LaScOs [P4/nmm, No. 129] by PET-MAD-S 1.6 (machine-learned potential) (remark: doubtful: it relaxed to a cell whose proportions differ from the given one's by over 8%) → arithmetic mean of the Voigt and Reuss shear moduli 22.81 GPa, E_Hill 62.61 GPa, second-order elastic constant C11 100.8 GPa, second-order elastic constant C12 67.73 GPa, second-order elastic constant C13 70.24 GPa, second-order elastic constant C33 125.9 GPa
Na2GeBr4 [Cmmm, No. 65], in the unit cell of Na2SnBr4 by HSE06 → calculated minimum vertical band gap 3.842 eV
Ca2OSe [I-42d, No. 122] by r²SCAN → minimum optical phonon frequency ω_min at the Γ point (imaginary modes negative) 77.60 cm⁻¹
AgCdInSe3 [Cm] by GGA-PBEsol → minimum optical phonon frequency ω_min at the Γ point (imaginary modes negative) 28.20 cm⁻¹, mean κ_lat (T = 300 K) 1.817 W/m·K, isotopically pure lattice thermal conductivity κ_pure at 300 K, averaged over x, y and z 1.826 W/m·K
TaMo6 [R-3m] by PET-OMat-S (machine-learned potential) → arithmetic mean of the Voigt and Reuss shear moduli 104.2 GPa, E_Hill 273.3 GPa, second-order elastic constant C11 374.4 GPa, second-order elastic constant C12 169.2 GPa, second-order elastic constant C13 183.0 GPa, second-order elastic constant C33 358.9 GPa
Ba2NbSnO6 [P4/mmm] by GGA-PBEsol → incompressibility 113 GPa
Rh3Pt [Cmmm, No. 65] by r²SCAN → mass density 14.82 g cm⁻³, mean distance to the closest neighbouring atom 2.712 Å, a 5.423 Å, unit-cell edge length b 7.668 Å, length of lattice vector c 2.714 Å, minimum nearest-neighbour distance for Rh 2.712 Å
Mg2NiZn [Fm-3m, No. 225] by optPBE-vdW → volume per atom 15.8 Å³ per atom
MgGeN2 [I-42d, No. 122], at a pressure of 9 GPa by PET-OMat-S (machine-learned potential) → volume per atom 11.4 Å³ per atom
Ni2P [I4/mcm], at 8 GPa by HSE06 → density of electronic states g(E) within roughly 0.2 eV on either side of the Fermi level 0.317 states/eV per atom
ZrCuSn [P63mc] by HSE06 → E_form -0.47 eV/atom
Ag2GeTe3 [Imm2, No. 44] by r²SCAN → E_form -0.09 eV/atom